Simulation summary

Within r2SCAN+rVV10, a substitutional Cd impurity at the Sn site (Cd_Sn) in romarchite (SnO) (sublattice concentration 1/16) is found to have a density of states within about 0.4 eV of the Fermi level of 0.041 states/eV per atom.

A substitutional Ni impurity at the Pt site (Ni_Pt) in intermetallic RuPtAl2 (P4/mmm) (sublattice concentration 1/8) was studied in r2SCAN+rVV10, where its density of states within about 0.4 eV of the Fermi level equals 0.175 states/eV per atom.

titanium nitride (Ti4N3) (Cmmm) was studied in HISS, where its density of states within about 0.4 eV of the Fermi level equals 0.362 states/eV per atom.

intermetallic NbFe2 (Fd-3m) was studied in TPSS, where its density of states within about 0.4 eV of the Fermi level equals 1.277 states/eV per atom, its spin polarisation near the Fermi level equals -3.49 % and its largest spin moment on one atom equals 1.628 μB.

Within HSE06, Pd substituting for Pt in Y2Pt (Pnma) (1 in 8) is found to have a density of states within about 0.4 eV of the Fermi level of 0.765 states/eV per atom.

A substitutional Sb impurity at the Ti site (Sb_Ti) in intermetallic TiAl2 (Cmmm) (sublattice concentration 1/12) was studied in HSE06, where its density of states within about 0.4 eV of the Fermi level equals 0.353 states/eV per atom.

Within r2SCAN, In substituting for Mo (site 2 of 2) in TaMo3Se6Te2 (P-6m2) (16.7% In) is found to have a density of states within about 0.4 eV of the Fermi level of 0.335 states/eV per atom.

Within HISS, neutral interstitial Sb (Sb_i) in lanthanum platinum antimonide (LaPt3Sb) (I4mm) (supercell size: 25 atoms) is found to have a density of states within about 0.4 eV of the Fermi level of 0.334 states/eV per atom.

Hf3BSe3 (P21/m) was studied in BEEF-vdW, where its density of states within about 0.4 eV of the Fermi level equals 0.248 states/eV per atom.

A substitutional Cu impurity at the Ni site (Cu_Ni) (site 3 of 4) in intermetallic Fe3CoNi4 (R3m) (6.25% Cu-doped) was studied in BEEF-vdW, where its density of states within about 0.4 eV of the Fermi level equals 1.162 states/eV per atom, its spin polarisation near the Fermi level equals -42.08 %, its net spin moment of the cell equals 45.07 μB and its largest spin moment on one atom equals 2.498 μB.

A substitutional Cu impurity at the Ti site (Cu_Ti) in L10 TiAl (sublattice concentration 1/16) was studied in HSE06, where its density of states within about 0.4 eV of the Fermi level equals 0.553 states/eV per atom.

Within rev-vdW-DF2, a neutral Pt-site vacancy (V_Pt) in intermetallic La4PtZn3 (P4/mmm) (supercell size: 32 atoms) is found to have a density of states within about 0.4 eV of the Fermi level of 0.939 states/eV per atom.

A neutral Ga-site vacancy (V_Ga) in intermetallic CuGaAl (P4/nmm) (supercell size: 24 atoms) was studied in LDA, where its density of states within about 0.4 eV of the Fermi level equals 0.338 states/eV per atom.

Within HLE17, Ag2HgGeS2Te2 (Fmm2) is found to have a density of states within about 0.4 eV of the Fermi level of 0.095 states/eV per atom.

Neutral Ga on the Ni site (Ga_Ni) (site 2 of 2) in nickel gallium sulfide (Ni2GaS3) (Cc) (supercell size: 36 atoms) was studied in rVV10, where its density of states within about 0.4 eV of the Fermi level equals 0.733 states/eV per atom.

A substitutional Zn impurity at the Si site (Zn_Si) in CrB-type ZrSi (sublattice concentration 1/12) was studied in AM05, where its density of states within about 0.4 eV of the Fermi level equals 0.355 states/eV per atom.

Within optPBE-vdW, HfMn4In (F-43m) is found to have a density of states within about 0.4 eV of the Fermi level of 1.547 states/eV per atom, a spin polarisation near the Fermi level of -5.30 % and a largest spin moment on one atom of 2.198 μB.

Within HSE06, intermetallic TaRu3Al2 (P4/mmm) is found to have a density of states within about 0.4 eV of the Fermi level of 0.241 states/eV per atom.

Within rev-vdW-DF2, Ta2W4PS9Se2 (P1) (middle pair) is found to have a density of states within about 0.4 eV of the Fermi level of 0.416 states/eV per atom.

Within HSE06, Ge substituting for As in BaCu6As2 (P4/mmm) (12.5% Ge) is found to have a density of states within about 0.4 eV of the Fermi level of 0.201 states/eV per atom.

Sr6Au9Ag3Al10Cd2 (P1) (intermediate pair) was studied in HSE06, where its density of states within about 0.4 eV of the Fermi level equals 0.401 states/eV per atom.

Within rev-vdW-DF2, Ga substituting for Zn in Sc3ZnAl2 (P4/mmm) (1 in 4) is found to have a density of states within about 0.4 eV of the Fermi level of 0.567 states/eV per atom.

A substitutional Zn impurity at the Mg site (Zn_Mg) in intermetallic SrMg4La (F-43m) (sublattice concentration 1/16) was studied in LDA, where its density of states within about 0.4 eV of the Fermi level equals 0.859 states/eV per atom.

Within EV93, Ni6GeTe2 (I4mm) is found to have a density of states within about 0.4 eV of the Fermi level of 0.692 states/eV per atom.

Within LDA, Pd substituting for Co (site 4 of 4) in Co8Ge5Si3 (R3) (1 in 16) is found to have a density of states within about 0.4 eV of the Fermi level of 0.399 states/eV per atom.

PtPd6Cd (P4/mmm) was studied in r2SCAN, where its density of states within about 0.4 eV of the Fermi level equals 1.255 states/eV per atom.

Within PBEsol, a neutral In-site vacancy (V_In) in intermetallic MgIn2Ga9 (P4/mmm) (supercell size: 24 atoms) is found to have a density of states within about 0.4 eV of the Fermi level of 0.398 states/eV per atom.

intermetallic CaPdSn (P31m) was studied in SOGGA, where its density of states within about 0.4 eV of the Fermi level equals 0.495 states/eV per atom.

Within r2SCAN, Sn substituting for Ir in Nb3Ir (Pm-3n) (1 in 8) is found to have a density of states within about 0.4 eV of the Fermi level of 0.751 states/eV per atom.

Within HSE06, a substitutional Hf impurity at the Zr site (Hf_Zr) (14-fold site) in zirconium silicide (Zr5Si3) (Fmmm) (sublattice concentration 1/20) is found to have a density of states within about 0.4 eV of the Fermi level of 0.715 states/eV per atom.

A neutral Sb-site vacancy (V_Sb) in ordered CaAuAs0.5Sb0.5 (P3m1) (supercell size: 24 atoms) was studied in OFR2, where its density of states within about 0.4 eV of the Fermi level equals 0.125 states/eV per atom.

Mg substituting for Nb in D022 NbAl3 (I4/mmm) (1 in 9) was studied in MS0, where its density of states within about 0.4 eV of the Fermi level equals 0.193 states/eV per atom.